Simulation summary

r²SCAN+rVV10 run on Ca2InBiSb in P21/m finished: reflectance (λ = 450 nm) = 39 %, reflectance (λ = 550 nm) = 41 %, reflectance (λ = 633 nm) = 47 %, reflectance (λ = 650 nm) = 47 %
r²SCAN run on nickel aluminum arsenide Ni9AlAs2 in P4/mmm finished: reflectance (λ = 450 nm) = 56 %, reflectance (λ = 550 nm) = 68 %, reflectance (λ = 633 nm) = 71 %, reflectance (λ = 650 nm) = 72 %
r²SCAN run on Y2CuSi3 in P6/mmm finished: reflectance (λ = 450 nm) = 42 %, reflectance (λ = 550 nm) = 56 %, reflectance (λ = 633 nm) = 56 %, reflectance (λ = 650 nm) = 56 %
r²SCAN run on ScFeCoP2 in I-4m2 finished: reflectance (λ = 450 nm) = 46 %, reflectance (λ = 550 nm) = 48 %, reflectance (λ = 633 nm) = 46 %, reflectance (λ = 650 nm) = 46 %
r²SCAN run on Ni7GeP2 in I4/mmm finished: reflectance (λ = 450 nm) = 52 %, reflectance (λ = 550 nm) = 56 %, reflectance (λ = 633 nm) = 59 %, reflectance (λ = 650 nm) = 60 %
r²SCAN run on intermetallic Sc3MgIr2 in P4/mmm finished: reflectance (λ = 450 nm) = 42 %, reflectance (λ = 550 nm) = 47 %, reflectance (λ = 633 nm) = 53 %, reflectance (λ = 650 nm) = 54 %
r²SCAN run on intermetallic RhPd5Al6 in Cmmm finished: reflectance (λ = 450 nm) = 22 %, reflectance (λ = 550 nm) = 45 %, reflectance (λ = 633 nm) = 77 %, reflectance (λ = 650 nm) = 81 %
r²SCAN run on Ni4Pt5Ag in P4/mmm finished: reflectance (λ = 450 nm) = 64 %, reflectance (λ = 550 nm) = 67 %, reflectance (λ = 633 nm) = 70 %, reflectance (λ = 650 nm) = 71 %
r²SCAN run on La3Pd2Au3 in Cmcm finished: reflectance (λ = 450 nm) = 43 %, reflectance (λ = 550 nm) = 46 %, reflectance (λ = 633 nm) = 53 %, reflectance (λ = 650 nm) = 53 %
r²SCAN run on intermetallic BaPtSn3 in I4mm finished: reflectance (λ = 450 nm) = 54 %, reflectance (λ = 550 nm) = 56 %, reflectance (λ = 633 nm) = 55 %, reflectance (λ = 650 nm) = 54 %
r²SCAN run on intermetallic TaRuPtCu in F-43m finished: reflectance (λ = 450 nm) = 57 %, reflectance (λ = 550 nm) = 49 %, reflectance (λ = 633 nm) = 51 %, reflectance (λ = 650 nm) = 51 %
r²SCAN+rVV10 run on intermetallic SrZn2Bi2 in I4/mmm finished: reflectance (λ = 450 nm) = 57 %, reflectance (λ = 550 nm) = 55 %, reflectance (λ = 633 nm) = 51 %, reflectance (λ = 650 nm) = 51 %
r²SCAN run on strontium rhodium copper antimonide Sr2RhCu3Sb4 in P-4m2 finished: reflectance (λ = 450 nm) = 41 %, reflectance (λ = 550 nm) = 39 %, reflectance (λ = 633 nm) = 51 %, reflectance (λ = 650 nm) = 52 %
r²SCAN run on intermetallic La2MgPd in P4/mmm finished: reflectance (λ = 450 nm) = 52 %, reflectance (λ = 550 nm) = 49 %, reflectance (λ = 633 nm) = 52 %, reflectance (λ = 650 nm) = 53 %
r²SCAN run on Sc2Zn3Ga3 in Pmmm finished: reflectance (λ = 450 nm) = 64 %, reflectance (λ = 550 nm) = 62 %, reflectance (λ = 633 nm) = 58 %, reflectance (λ = 650 nm) = 57 %
r²SCAN run on intermetallic Pt6Zn5In in Immm finished: reflectance (λ = 450 nm) = 49 %, reflectance (λ = 550 nm) = 54 %, reflectance (λ = 633 nm) = 57 %, reflectance (λ = 650 nm) = 58 %
r²SCAN+rVV10 run on Sr2Rh3CuBi4 in P-4m2 finished: reflectance (λ = 450 nm) = 30 %, reflectance (λ = 550 nm) = 44 %, reflectance (λ = 633 nm) = 52 %, reflectance (λ = 650 nm) = 53 %
r²SCAN run on intermetallic LaRhIn5 in P4/mmm finished: reflectance (λ = 450 nm) = 58 %, reflectance (λ = 550 nm) = 62 %, reflectance (λ = 633 nm) = 61 %, reflectance (λ = 650 nm) = 61 %
r²SCAN run on lanthanum ruthenium phosphide La2RuP in Amm2 finished: reflectance (λ = 450 nm) = 52 %, reflectance (λ = 550 nm) = 54 %, reflectance (λ = 633 nm) = 55 %, reflectance (λ = 650 nm) = 55 %
r²SCAN run on calcium iridium silicide CaIr3Si7 in R-3c finished: reflectance (λ = 450 nm) = 43 %, reflectance (λ = 550 nm) = 42 %, reflectance (λ = 633 nm) = 43 %, reflectance (λ = 650 nm) = 43 %
r²SCAN run on intermetallic Mg2ZnIn in P4/mmm finished: reflectance (λ = 450 nm) = 84 %, reflectance (λ = 550 nm) = 83 %, reflectance (λ = 633 nm) = 75 %, reflectance (λ = 650 nm) = 73 %
r²SCAN+rVV10 run on Sb8S3 in R-3m finished: reflectance (λ = 450 nm) = 60 %, reflectance (λ = 550 nm) = 60 %, reflectance (λ = 633 nm) = 57 %, reflectance (λ = 650 nm) = 57 %
r²SCAN run on Y4GeAs3 in Pm-3m finished: reflectance (λ = 450 nm) = 30 %, reflectance (λ = 550 nm) = 31 %, reflectance (λ = 633 nm) = 32 %, reflectance (λ = 650 nm) = 33 %
r²SCAN+rVV10 run on strontium palladium arsenide Sr2PdAs2 in C2/m finished: reflectance (λ = 450 nm) = 39 %, reflectance (λ = 550 nm) = 37 %, reflectance (λ = 633 nm) = 34 %, reflectance (λ = 650 nm) = 33 %
r²SCAN+rVV10 run on rubidium vanadium antimonide RbV3Sb5 in P6/mmm finished: reflectance (λ = 450 nm) = 39 %, reflectance (λ = 550 nm) = 39 %, reflectance (λ = 633 nm) = 41 %, reflectance (λ = 650 nm) = 42 %
r²SCAN run on intermetallic Y3RuAg2 in P4/mmm finished: reflectance (λ = 450 nm) = 38 %, reflectance (λ = 550 nm) = 51 %, reflectance (λ = 633 nm) = 52 %, reflectance (λ = 650 nm) = 52 %
r²SCAN run on scandium titanium tantalum nitride Sc2Ti3TaN6 in C2/m finished: reflectance (λ = 450 nm) = 15 %, reflectance (λ = 550 nm) = 71 %, reflectance (λ = 633 nm) = 82 %, reflectance (λ = 650 nm) = 83 %
r²SCAN run on intermetallic Sc2MgIr4Al in P4/mmm finished: reflectance (λ = 450 nm) = 41 %, reflectance (λ = 550 nm) = 59 %, reflectance (λ = 633 nm) = 62 %, reflectance (λ = 650 nm) = 62 %
r²SCAN run on intermetallic BaPt2Al5 in Immm finished: reflectance (λ = 450 nm) = 48 %, reflectance (λ = 550 nm) = 52 %, reflectance (λ = 633 nm) = 61 %, reflectance (λ = 650 nm) = 61 %
r²SCAN run on intermetallic La3NiGa3Sn2 in P-62m finished: reflectance (λ = 450 nm) = 56 %, reflectance (λ = 550 nm) = 50 %, reflectance (λ = 633 nm) = 57 %, reflectance (λ = 650 nm) = 56 %
r²SCAN run on intermetallic CaTiPt2Al in I-4m2 finished: reflectance (λ = 450 nm) = 50 %, reflectance (λ = 550 nm) = 50 %, reflectance (λ = 633 nm) = 47 %, reflectance (λ = 650 nm) = 46 %
r²SCAN run on intermetallic Ba2In2Ga in C2/m finished: reflectance (λ = 450 nm) = 45 %, reflectance (λ = 550 nm) = 42 %, reflectance (λ = 633 nm) = 46 %, reflectance (λ = 650 nm) = 47 %